[AM05] trigonal Al3PAsSb (space group #156): m_e* = 0.33 m0
[PBEsol+D3] orthorhombic LiSb3O4Br2 (space group #38): m_e* = 0.56 m0
[HSE06] tetragonal Ca4BiS2I (space group #139): m_e* = 0.31 m0
[rev-vdW-DF2] trigonal ZrPt3S8 (space group #164): m_e* = 0.61 m0